Calculated properties

* monoclinic Ba2CaAg2S4 (No. 12), (010) surface, 8.1 Å slab: r²SCAN+SOC (remark: doubtful: it includes the strain energy of another functional's geometry) surface energy σ 0.9 J m⁻²
* A15 V3Ir, Ge on the Ir site (Ge_Ir), 1 in every 8 substituted: r2SCAN meta-GGA density of states N(E) averaged over approximately EF ± 0.4 eV 0.773 states/eV per atom
* cubic Ba4Te3Se (No. 229): MS-PBEl effective mass of electrons 0.31 m_0
* rhombohedral Ga4AlAs4Sb (No. 160): DFT (PBEsol) (remark: without LO-TO splitting) maximum zone-center phonon frequency (no LO-TO splitting) 361 cm⁻¹
* monoclinic Y4HfZrAs5P (No. 8): DFT (PBEsol) formation energy from the elements -1.5 eV atom⁻¹
* L10 CoNi (No. 123), (110) surface, 10.3 Å slab: TM work function φ 4.8 eV
* Sr2CaCu2 (P4/mbm), neutral Ca vacancy, 30-atom cell, from the pure elements: HSE06 hybrid DFT (remark: doubtful: it includes the strain energy of another functional's geometry) formation enthalpy 0.6 eV
* orthorhombic Ti3Ru (No. 71), (010) surface, 13.3 Å slab: HSE06 hybrid DFT work function φ 4.6 eV
* tetragonal CaYC4 (No. 129): r2SCAN meta-GGA density of states N(E) averaged over approximately EF ± 0.4 eV 0.183 states/eV per atom
* monoclinic Pb4SSe3 (No. 12), (010) surface, 6.4 Å slab: DFT-LDA surface energy σ 0.6 J m⁻²
* hexagonal Y3Ag3Si2Ge (No. 189), (10-10) surface, 18.1 Å slab: vdW-DF density of states N(E) averaged over approximately EF ± 0.2 eV 0.210 states/eV per atom
* tetragonal MnCo4Ge6 (No. 121), (001) surface, 12.8 Å slab: DFT-LDA magnetic moment 0.4 μ_B/atom